bare (0001) face of ruthenium, reaction CoCp(CO)2 → Co(C5H5)(CO)* + CO* (CoCp(CO)2 = dicarbonyl(cyclopentadienyl)cobalt) at a full inhibitor layer of aniline (bound by aniline → C6H6N* + ½ H2; 1.9 per nm²), supercell area of 1.57 nm² by optB88-vdW//r²SCAN+rVV10 (remark: not checked against measurements) → ΔE, separated reactants → adsorbed products -3.23 eV
*C₂H₄ + *O → *CH₂CH + *OH on Mo(110) by rev-vdW-DF2 (remark: not checked against measurements) → surface reaction energy ΔE, each adsorbate in its own cell 0.64 eV